First-principles data

- Ni3CuAl4 (space group #229), Zn_{Al} center, sublattice concentration 1/16: MACE-MPA-0 (machine-learned potential) substitution energy 0.6 eV
- BaAg2GaSn (space group #129): mBEEF electronic density of states near the Fermi level (within about 0.4 eV) 0.450 states/eV per atom
- Zn2Sn2PSb3 (space group #5), In_{Zn} center, sublattice concentration 1/8: SOGGA (remark: doubtful: it includes the strain energy of another functional's geometry) substitution energy 0.4 eV
- CoNi2InSb (space group P-6m2), (11-20) surface, 6.2 Å film: PBEsol+DMFT largest persistent d-electron local moment in the paramagnet 0.603 Bohr magnetons, largest unscreened (instantaneous) d-shell local moment 1.468 Bohr magnetons, QP mass enhancement 1.732
- β-mercury sulfide, P_{S} center, sublattice concentration 1/16: vdW-DF-cx (remark: doubtful: it includes the strain energy of another functional's geometry) substitution energy 1.4 eV
- nickel (110) surface (space group #225), 6.1 Å thick layer: r2SCAN electronic density of states near the Fermi level (within about 0.2 eV) 1.431 states/eV per atom, spin polarization near the Fermi level -80.32 %, maximum local spin moment 0.832 Bohr magnetons
- CaMg4Ir (space group #51), Fe_{Ir} center, sublattice concentration 1/4: r2SCAN electronic density of states near the Fermi level (within about 0.4 eV) 0.508 states/eV per atom, spin polarization near the Fermi level -3.64 %, total spin moment m_s of the cell 2.509 Bohr magnetons, maximum local spin moment 2.775 Bohr magnetons
- BaIn4Ge2 (001) surface (space group #136), 6.7 Å thick layer: HSE06 (remark: doubtful: it includes the strain energy of another functional's geometry) surface energy γ 0.4 J m⁻²